We ran r²SCAN + T-matrix and Boltzmann transport on boron substituting for silicon in 3C-silicon carbide (F-43m) (1E20 defects/cc, defect charge -1, free-carrier scattering off) (remark: this method missed its lab check on dopants that give free carriers; the defect's scattering is probably a little low) and found that its lattice thermal conductivity κ_L at room temperature for a boundary mean free path of 20 nm is 34.0 W m-1 K-1, its lattice thermal conductivity κ_L at room temperature for a boundary mean free path of 100 nm is 93.9 W m-1 K-1 and its lattice thermal conductivity κ_L at room temperature for a boundary mean free path of 1000 nm is 219 W m-1 K-1. When palladium substituting for aluminum in wurtzite aluminum nitride (charge state 0, 3 unpaired spins, isotropic average) is calculated with HSE06 (partly with r²SCAN force constants) + T-matrix and Boltzmann transport (remark: the same calculation in r2SCAN missed its lab check; leaves out scattering by the defect's spin or reorientation), the κ_L at room temperature with 1 × 10¹⁷ defects/cm³ is 338 W m-1 K-1, the κ_lat(300 K) at a defect concentration of 1×10¹⁸ cm⁻³ is 322 W m-1 K-1, the lattice thermal conductivity at room temperature for a defect concentration of 1 × 10¹⁹ cm⁻³ is 262 W m-1 K-1, the phonon thermal conductivity at room temperature and a defect density of 1 × 10²⁰ cm⁻³ is 134 W m-1 K-1 and the lattice part of the thermal conductivity at room temperature with 1 × 10²¹ defects per cm³ is 39.6 W m-1 K-1. When interstitial Cl in C (Fd-3m) (charge +1, no free-carrier scattering) is calculated with HSE06 (partly with r²SCAN force constants) + T-matrix and Boltzmann transport (remark: the same calculation in r2SCAN missed its lab check on dopants that give free carriers; rough, as it's largely extrapolated to long waves; from a small supercell, whose images affect the defect strongly), the lattice part of the thermal conductivity at room temperature with 1 × 10²¹ defects per cm³ is 194 W m-1 K-1.